At the RPBE on rescaled r²SCAN geometries level, cleavage fracture on a (10-10) plane decorated with Ru_Ta substitutional defects in TaN (#187) (WC-type, 1/4 Ru per primitive surface cell (2.95 per nm²), neutral, cleavage plane between layers spaced 1.70 Å, one side N-terminated, the other Ta-terminated) (remark: not checked against measurements; may be of another magnetic state) shows a change in the work of rigid separation from the pure host value, per ruthenium atom of -2.50 eV, a maximum traction under rigid separation (estimated at the r2SCAN peak-traction opening) of 44.1 GPa and an estimated change in peak cohesive stress (σ<sub>max</sub> − σ<sub>max</sub>,pure)/σ<sub>max</sub>,pure at the r2SCAN peak-traction opening of -20.2 %.